First-principles data

gaseous Sc(NMe2)3 (name: tris(dimethylamido)scandium) was studied in ωB97X-D3(BJ), where its Hirshfeld charge on the Sc atom equals 0.68 e and its Hirshfeld charge on each dimethylamido ligand equals -0.23 e.
reaction of adsorbed Ru(acac)2 with adsorbed O to Ru(acac)* + CH3C(O)2CHC(CH3)O* on Ru(10-11) (acac: acetylacetonate) was studied in harmonic transition-state theory on r2SCAN+rVV10//rev-vdW-DF2 (remark: the same calculation in rev-vdW-DF2 missed its lab check on barriers; close to its periodic image, so may depend on the cell's size; the path may rise further; a much lower path may exist; only an estimate, as no saddle converged), where its log10 of the backward rate constant in s⁻¹ (300 °C, per site at unit coverages) equals -4.8.
An N atom (bonded to H, C and Si, and to Si of the surface) of intact adsorbed SiH2(NHtBu)2 on dried amorphous SiO2, with strained, exposed Si and 1.4 free OH per nm² (coverage 0.69 per nm²) was studied in r2SCAN on r2SCAN+rVV10 geometries (remark: one small patch, and a learned potential made the glass; the surface is metastable, as it has a lower form), where its Bader charge of N (ground state) equals -1.60 e, its Bader charge of N (with the core hole, counting its charge) equals -1.45 e and its adsorbate's gain of Bader electrons with the core hole (which overstates the charge transfer) equals 0.15.
Within HSE, a native O interstitial neighboring a Sn atom occupying a Hf lattice site in baddeleyite-type hafnium oxide (charge +1, spin 1/2, about C1 symmetry, nucleus: Sn with 7 O at 2.03 to 2.40 Å, part of the defect, 2.84 Å from the atom with the most spin) (remark: the isotropic part lacks core polarization) is found to have a principal ¹¹⁹Sn hyperfine value (smallest in size) of 0.88 MHz, a principal ¹¹⁹Sn hyperfine value (middle in size) of -2.09 MHz and a principal ¹¹⁹Sn hyperfine value (largest in size) of -18.4 MHz.